Within transition-state theory on r²SCAN+rVV10, tricarbonyl(trimethylenemethane)ruthenium adsorbed on dried a-SiO2 with strained, exposed Si sites and 1.4 free OH/nm² (supercell area 1.45 nm², p_gas = 10 Pa) (remark: not checked against measurements; one patch of a glass that a learned potential made; the slab has a lower form) is found to have a log10 of the equilibrium fractional coverage by the intact molecule, ignoring reactions (250 °C) of -7.7.

the reaction Mo((CH3)3CN)* → Mo* + (CH3)3CN* on Si-terminated hexagonal MoSi2(10-11) was studied in harmonic transition-state theory on optB88-vdW//rev-vdW-DF2 (remark: the same calculation in rev-vdW-DF2 missed its lab check on barriers; the saddle has no imaginary mode on a rigid slab; the barrier may be too low, as DFT didn't follow the whole path), where its log10 of the forward rate constant in s⁻¹ (200 °C) equals 0.9, its log10 of the forward rate constant in s⁻¹ (300 °C) equals 3.0, its log10 of the forward rate constant in s⁻¹ (400 °C) equals 4.4 and its log10 of the backward rate constant in s⁻¹ (300 °C, per site at unit coverages) equals 6.5.

Within r²SCAN+rVV10//rev-vdW-DF2, the reaction chain-C6* → 2 CCC* on Si-terminated PtSi(011) (axes b < a < c) (chain-C6: a chain of bare carbon atoms) (remark: the same calculation in rev-vdW-DF2 missed its lab check) is found to have an activation barrier from the adsorbed reactant of 2.11 eV.

The reaction N-H* + HfCl4 → N-HfCl3* + HCl on amorphous Si3N4 with 4.3 F and 4.3 NH per nm² (1.16 nm² cell) was studied in r²SCAN+rVV10 (remark: one patch of a glass that a learned potential made; the slab has a lower form), where its H-Cl distance at the transition state (a bond that the reaction forms) equals 1.41 Å, its Hf-N distance at the transition state (a bond that the reaction forms) equals 2.07 Å, its N-H distance at the transition state (a bond that the reaction breaks) equals 1.55 Å, its Hf-Cl distance at the transition state (a bond that the reaction breaks) equals 2.96 Å, its lower bound on the transition state's imaginary frequency equals 219 cm-1 and its zero-point correction to the transition-state energy (relative to the separated reactants) equals -0.13 eV.

Within harmonic transition-state theory on RPBE//rev-vdW-DF2, O2* → 2 O* on C2H5-precovered Ru(0001) (5.9 C2H5/nm²) (simulation cell of 1.02 nm² in the surface plane) (remark: an adsorbed state may be short-lived; no saddle was found on the path) is found to have a log10 of the forward rate constant in s⁻¹ (200 °C) of 11.7, a log10 of the forward rate constant in s⁻¹ (300 °C) of 12.0 and a log10 of the forward rate constant in s⁻¹ (400 °C) of 12.2.

Within r2SCAN, a Si dangling bond (backed by three Si, a centre of the Pb family) near the interface of interface between SiO2 and Si(001) in model 4 (interface 1, 1.3 Å on the Si side, Fermi level at the Si valence-band top, referenced to H2 molecules) (remark: one site in one model; not checked against measurements) is found to have a formation energy from the H-passivated site (charge 0) of 1.11 eV and a formation energy from the H-passivated site (charge -1) of 1.83 eV.

The reaction Si-H + H2O → Si-OH + H2 of one molecule with one Si-H bond in hydrogenated a-Si containing 10 atomic percent hydrogen (represented by H12Si108) (at one 1.49 Å bond picked as typical, with the attacked Si bonded to H at 1.49, H at 1.49, Si at 2.34 and Si at 2.36 Å, and the leaving H to 1 Si) was studied in rev-vdW-DF2 on r²SCAN+rVV10 geometries (remark: barely checked against measurements; a learned potential made the glass; probably about 0.2 eV too low, to judge by coupled cluster on molecules), where its activation barrier (from the molecule's lowest state beside the bond) equals 0.95 eV.

the second transition state in the aqueous oxidation of the Si-Si bond of Si(OSiH3)(SiH3)(OH)-SiH3 (a cluster model of silicon with oxygen) by H2O2 (3 further explicit waters, etchant at 1 mol/L, multistep oxidation; at this point: Si-O forms, Si-Si breaks, O-O breaks and 3 H transfers) was studied in B3LYP-D4/C-PCM, where its Si-Si distance (bond to the leaving group) equals 2.464 Å and its magnitude of the imaginary frequency equals 405 cm-1.

A C atom (in CH3O3S; bonded to 3 H and S) of the adsorbed product of the step OH* + MeSO3H → O3SMe* + H2O on hydroxylated bixbyite In2O3(111), with 3.4 bridging OH per nm² (coverage 0.56 per nm²) was studied in r²SCAN ΔSCF on r²SCAN+rVV10 geometries (remark: not checked against measurements; the product may have lower forms), where its core-level C 1s binding-energy shift (relative to C bonded to 3 H and S in gaseous MeSO3H) equals -1.28 eV, its initial-state part of the C 1s shift (relative to C bonded to 3 H and S in gaseous MeSO3H) equals -0.20 eV and its final-state (screening) part of the C 1s shift (relative to C bonded to 3 H and S in gaseous MeSO3H) equals -1.08 eV.

Within r²SCAN+rVV10, tricarbonyl(2,3-dimethylbutadiene)ruthenium adsorbed on bare monoclinic WO3(001) (coverage 0.92 per nm², intact) is found to have a shortest bond from adsorbate O to surface W of 2.55 Å, a largest change in Ru-C bond length on adsorption of 0.032 Å and a largest change in C-O bond length on adsorption of 0.015 Å.

Within r2SCAN, O at the Σ5 (310)[001] symmetric tilt grain boundary in bcc Mo (substituting for Mo 0.8 Å from the boundary plane, one solute atom per 0.78 nm²) (remark: this method missed its lab check; the solute relaxes over 1 Å off that site) is found to have a segregation energy from an interstitial site in bulk Mo (negative if bound) of -1.29 eV.

the reaction of the F⁻ anion with Sn(OH)3–OSn(OH)3 (model compound for SnO2) that cleaves the Sn–O linkage in water (no further explicit waters, etchant at 1 mol/L, a path on which the metal first binds the new group) was studied in LC-ωPBE-D3(BJ)/SMD//B3LYP-D4 (remark: this method missed its lab check; in ωB97M-V/SMD it lies below a neighboring minimum, so is no barrier from that side; includes the metal's uptake of water; the metal may hold too few waters; with so few waters the separated reactants lie too high, so the etchant seems too reactive; forms with a further bridge, which can be much lower, were left out), where its Gibbs energy of the first transition state relative to the separated reactants (Sn-F forms, 25 °C) equals -44.7 kJ/mol.